Calculated properties

| Compound | Symmetry | Functional | Remark | Mixing enthalpy with respect to Pnma ZrO2 and Pnma ZrS2 [meV atom⁻¹] |
|---|---|---|---|---|
| O3 S1 Zr2 | #31 | PBEsol | doubtful: the cell and its end members may not have kept one structure | 129.5 |